{"compound": "gas-phase reaction VCl3(NH2) → VCl3 + NH2", "method": "a collision-limit estimate on r2SCAN-D4//PBE0-D3(BJ)", "remark": "not checked against measurements", "upper limit of log10 k∞ (k∞ in s⁻¹) at 200 °C": -15.8, "upper limit of log10 k∞ (k∞ in s⁻¹) at 300 °C": -9.9, "upper limit of log10 k∞ (k∞ in s⁻¹) at 400 °C": -5.9}
{"compound": "cleavage of the Ge–O bond by aqueous F⁻ in the Ge(OH)F₂-OGe(OH)₃ cluster model of GeO₂", "system": "3 extra explicit H2O, [etchant] = 1 M, associative pathway", "method": "r2SCAN-D4/SMD//B3LYP-D4", "remark": "this method missed its lab check", "relative Gibbs energy of TS4 (Ge-O bond breaking, 25 °C, separated reactants set to zero) [kJ/mol]": -32.7, "relative free energy of the product complex (PC) at 25 °C, with the sum of the isolated reactants set to zero [kJ/mol]": -50.4}
{"compound": "gas-phase dissociation 4-MeOC6H4NH2⁺ → C6H6N (SMILES Nc1cc[c]cc1) + OCH3⁺ (rearranged)", "system": "parent molecule: 4-methoxyaniline", "method": "ωB97M-V//ωB97X-D3(BJ)", "remark": "not checked against measurements", "ΔE_diss(0 K) [eV]": 4.53}
{"compound": "amorphous solid Ir₂₀Si₈₀", "system": "rapidly cooled from the liquid state", "method": "PBEsol", "remark": "not fully relaxed; a learned potential made the glass", "density of states at the Fermi level [states/(eV atom)]": 0.26}